Calculated properties

orthorhombic Ti₃Nb₃Al₁₀ (space group Cmmm, #65), Ta replacing Nb (next to 12 Al), 1 in 6
functional: DFT (r2SCAN)
substitution energy: 0.5 eV

tetragonal ordered Ta₀.₅Nb₀.₅Ru₂Rh (space group P4/mmm, #123), Ti replacing Nb, 1 in 4
functional: DFT-PBEsol
substitution energy: -0.2 eV

tetragonal PbSe₂ (space group I4/mcm, #140), Lu replacing Pb, 1 in 8
functional: hybrid DFT (HSE06)
remark: doubtful: it includes the strain energy of another functional's geometry
substitution energy: -2.8 eV

orthorhombic Ba₄Ti₃O₁₀ (space group Fmm2, #42), S replacing O (site 2 of 4), 1 in 20
functional: SevenNet-0+D3(BJ) (machine-learned potential)
substitution energy: 2.1 eV

tetragonal WPd₃Cu₂ (space group P4/mmm, #123), Co replacing Cu, 1 in 8
functional: DFT (r2SCAN)
substitution energy: 0.3 eV

monoclinic Cs₂PdSeTe (space group Cm, #8), As replacing Te, 1 in 7
functional: DFT-PBEsol
substitution energy: 1.3 eV

Ta2Sn2S7Se (space group P3m1), As substituting for S (site 1 of 7), 1 in 28
functional: r²SCAN+D3(BJ)
substitution energy: 2.0 eV

orthorhombic Ca₂CuO₃ (space group Immm, #71), Sn replacing Ca, 1 in 10
functional: SevenNet-l3i5 (machine-learned potential)
substitution energy: 3.9 eV

CoPt3 (space group I4/mmm), Ir substituting for Co, 1 in 8
functional: hybrid DFT (HSE06)
remark: doubtful
substitution energy: 0.9 eV

ZrSSe (space group P63mc), Cl substituting for S, 1 in 8
functional: rVV10
substitution energy: -0.2 eV

B2 CoGa (space group Pm-3m), Na substituting for Co, 1 in 16
functional: DFT-PBEsol
substitution energy: 2.4 eV

monoclinic ordered In₀.₆Al₀.₄As₀.₈Sb₀.₂ (space group C2, #5), Mg replacing Al (next to 4 As), 1 in 6
functional: DFT (r2SCAN)
substitution energy: 0.3 eV

monoclinic Nb₂PtSi₂ (space group C2/m, #12), Au replacing Pt, 1 in 6
functional: DFT-PBEsol
substitution energy: 1.6 eV

In2Al5As7 (space group R3m), Pb substituting for In (site 1 of 2), 1 in 6
functional: DFT (r2SCAN)
substitution energy: 1.7 eV

tetragonal V₃Cu₂ (space group I4/mmm, #139), Pd replacing Cu, 1 in 10
functional: hybrid DFT (HSE06)
remark: doubtful: it includes the strain energy of another functional's geometry
substitution energy: -0.9 eV

CoNi2Sb (space group P4/mmm), Si substituting for Sb, 1 in 8
functional: hybrid DFT (HSE06)
substitution energy: -0.8 eV

L10 AuCu (space group P4/mmm, #123), Mo replacing Au, 1 in 16
functional: MACE-MPA-0 (machine-learned potential)
substitution energy: 1.8 eV

wolframite-type ScTaO₄, Lu replacing Sc, 1 in 4
functional: hybrid DFT (HSE06)
substitution energy: 0.1 eV

monoclinic Zn₂SiO₅ (space group Cm, #8), Al replacing Zn, 1 in 8
functional: DFT-PBEsol
substitution energy: -3.4 eV

Co4NiAg3 (space group Pmm2), Fe substituting for Ni, 1 in 4
functional: DFT (r2SCAN)
substitution energy: -0.3 eV

orthorhombic Pd₃Ag (space group Cmmm, #65), Cd replacing Pd (next to 4 Ag and 8 Pd), 1 in 27
functional: DFT (r2SCAN)
substitution energy: -1.1 eV

rhombohedral InGaZnO₄ (space group R3m, #160), Ir replacing In, 1 in 7
functional: MACE-MPA-0 (machine-learned potential)
substitution energy: 3.0 eV

tetragonal La₂O (space group P4/mmm, #123), P replacing O, 1 in 8
functional: BEEF-vdW
remark: doubtful: it includes the strain energy of another functional's geometry
substitution energy: 3.4 eV

MoN2 (space group P-6m2), As substituting for N, 1 in 36
functional: SevenNet-0 (machine-learned potential)
substitution energy: 3.3 eV